Calculated properties

formula & space group & theory & remark & energy of formation [eV per atom] & measured \\
\hline
CsSnFBr2 & P21/m & vdW-DF2 & - & -1.98 & - \\
dicalcium aluminate (Ca2Al2O5) & Ima2 & DFT (r2SCAN) & - & -3.31 & Ca2Al2O5 (phase not stated): formation enthalpy = -704 kcal/mol (298 K) \\
CaInO2Cl & C2/m & DFT (r2SCAN) & - & -2.38 & - \\
MgZn3Hg2S5Se & Cm & hybrid DFT (HSE06) & - & -0.80 & - \\
Al6BSb7 & R3m & optB86b-vdW & doubtful: it includes the strain energy of another functional's geometry & 0.00 & - \\
NiCu7 & Fm-3m & DFT-PBEsol & - & 0.00 & - \\
TaW3Mo2 & Cmm2 & hybrid DFT (HSE06) & - & -0.04 & - \\
ordered NiS0.5Te0.5 & P-4m2 & DFT-PBEsol & - & -0.26 & - \\
Hf2ZrPt3Ni3Zn3 & Imm2 & DFT (r2SCAN) & - & -0.67 & - \\
MnFe2Pb3 & Cmmm & hybrid DFT (HSE06) & - & 0.17 & - \\
Y2CoNiIn4 & Amm2 & optB88-vdW & doubtful: it includes the strain energy of another functional's geometry & -0.39 & - \\
Ca3Sc2O6 & I4/mmm & MACE-MPA-0 (machine-learned potential) & - & -3.22 & - \\
ZrPtGe & F-43m & hybrid DFT (HSE06) & - & -1.21 & - \\
Cs2Li4Br5Cl & I-42m & DFT (LDA) & - & -1.91 & - \\
ordered MgS0.5Se0.25Te0.25 & Cm & DFT (r2SCAN) & - & -1.43 & - \\
WNiP & P-62m & OFR2 & doubtful: it includes the strain energy of another functional's geometry & -0.34 & - \\
Gd5YAg4Al2 & I4/mmm & DFT (r2SCAN) & - & -0.32 & - \\
ordered Ta0.5Nb2.5N5 & Cm & DFT (r2SCAN) & - & -1.11 & - \\
TaNb5N6 & P-6m2 & DFT (r2SCAN) & - & -1.30 & - \\
ordered GeS0.5Se1.5 & P-3m1 & r²SCAN+rVV10 & - & -0.21 & - \\
WTa2Al & P42/mmc & DFT-PBEsol & - & -0.10 & - \\
LaNiGe & P-6m2 & DFT (LDA) & doubtful: it includes the strain energy of another functional's geometry & -0.70 & - \\
Cu2CdSiS4 & Pc & DFT-PBEsol & - & -0.55 & - \\
TaNi4Ga & F-43m & DFT (r2SCAN) & - & -0.23 & - \\
ordered Cs2AgP0.5As0.5 & Amm2 & MS1 & - & -0.38 & - \\
ordered Hf0.5Zr1.5GeN & P3m1 & MACE-MPA-0 (machine-learned potential) & - & -1.18 & - \\
PdPt2As2 & R-3m & MS1 & - & -0.41 & - \\
zirconium digermanide (ZrGe2) & Fddd & DFT (LDA) & - & -0.62 & - \\
Co2AlSi & Fm-3m & DFT (LDA) & - & -0.68 & - \\
AgCuGa2S2Te2 & C2 & hybrid DFT (HSE06) & - & -0.49 & - \\
RbCd2BO3BrCl & R3 & AM05 & - & -1.64 & - \\
VCr3SeS5 & P1 & DFT-PBEsol & not the ground state & -0.75 & - \\